First-principles data

[DFT-PBEsol] SrCdSb₂ (space group P4/nmm): mean atomic volume = 28.3 Å³ per atom
[DFT-PBEsol] CoIr₂PdSi₄ (space group Pm): mean atomic volume = 13.6 Å³ per atom